Calculated properties

With vdW-DF2, we obtain for Fr8HfZrTe8 in Amm2 (remark: doubtful: it includes the strain energy of another functional's geometry) an energy of mixing from Fr4HfTe4 and Fr4ZrTe4 in the I-42m structure of 0.443 meV/atom.